First-principles data

Calculations on polar Pca2₁ HfO₂ containing Mg on 3.12% of cation sites together with compensating O-site vacancies on 1.56% of O sites (epitaxial constraint: polar phase (001), biaxial strain -3%, orientation of lowest energy for this phase, 1 SQS, Hf₃₁MgO₆₃) with r2SCAN+rVV10 yield an effective coordination number of Mg of 5.6, a mean bond length of Mg of 2.098 Å, an effective coordination number of Hf of 6.7, a mean bond length of Hf of 2.118 Å, an effective coordination number of O of 3.4 and a mean bond length of O of 2.117 Å. With r2SCAN+rVV10, we obtain for monoclinic (P21/c) Hf0.5Zr0.5O2 with Mg on 3.12% of the cation sites and compensating vacancies on 1.56% of the O sites (clamped to the polar phase's (111) plane at +3% biaxial strain, in its own lowest orientation, one quasi-random Zr16Hf15MgO63 cell) an effective coordination number of Mg of 5.8, a mean bond length of Mg of 2.127 Å, an effective coordination number of Hf of 6.7, a mean bond length of Hf of 2.128 Å, an effective coordination number of Zr of 6.6 and a mean bond length of Zr of 2.140 Å. With r2SCAN+rVV10, we obtain for antipolar orthorhombic Pbca HfO₂ with a magnesium cation fraction of 6.25% and a compensating oxygen-vacancy concentration of 3.12% of O sites (σ = 0, single SQS configuration, Hf₃₀Mg₂O₆₂) an effective coordination number of Mg of 5.4, a mean bond length of Mg of 2.103 Å, an effective coordination number of Hf of 6.6, a mean bond length of Hf of 2.124 Å, an effective coordination number of O of 3.4 and a mean bond length of O of 2.122 Å. With r2SCAN+rVV10, we obtain for ZrO₂:Mg (3.12 cat%) in the monoclinic P21/c phase with compensating V_O on 1.56% of sites (epitaxial constraint: polar phase (001), biaxial strain -1%, orientation of lowest energy for this phase, 1 SQS, Zr₃₁MgO₆₃) an effective coordination number of Mg of 5.7, a mean bond length of Mg of 2.102 Å, an effective coordination number of Zr of 6.6, a mean bond length of Zr of 2.128 Å, an effective coordination number of O of 3.4 and a mean bond length of O of 2.128 Å. With r2SCAN+rVV10, we obtain for magnesium-doped tetragonal HfO₂ (space group P42/nmc) with Mg on 3.12% of its cation sites and compensating vacancies on 1.56% of its O sites (σ = 0, single SQS configuration, Hf₃₁MgO₆₃) (remark: the tetragonal cell is distorted, and is tetragonal only on average) an effective coordination number of Mg of 4.8, a mean bond length of Mg of 2.075 Å, an effective coordination number of Hf of 6.6, a mean bond length of Hf of 2.132 Å, an effective coordination number of O of 3.3 and a mean bond length of O of 2.132 Å. With r2SCAN+rVV10, we obtain for rock-salt MgO with 2 Ca for Mg in 16 formula units (one quasi-random cell, stress-free, space group Fmmm) (remark: not checked against measurements) an effective coordination number of Mg of 5.9, a largest displacement of Mg from its ideal site of 0.06 Å and a largest displacement of O from its ideal site of 0.15 Å. Calculations on anatase TiO₂ co-doped with 1 Mg and 1 W on Ti sites per 8 formula units (lowest in energy of the arrangements tried, relaxed to σij = 0, P-42m space group) with r2SCAN+rVV10 (remark: not checked against measurements) yield an effective coordination number of Mg of 6, a largest displacement of Mg from its ideal site of 0.00 Å, a mean bond length of W of 1.905 Å, a shortest bond of W of 1.875 Å, an effective coordination number of W of 5.8 and a largest displacement of W from its ideal site of 0.00 Å. Calculations on layered hexagonal (held flat) ZnO with Mg on 66.7% of the cation sites (clamped to the wurtzite phase's (0001) plane at +2% biaxial strain, one quasi-random Mg32Zn16O48 cell) with r2SCAN+rVV10 yield an effective coordination number of Mg of 4.4, a mean bond length of Mg of 1.969 Å, an effective coordination number of Zn of 4.0, a mean bond length of Zn of 1.965 Å, an effective coordination number of O of 4.2 and a mean bond length of O of 1.969 Å.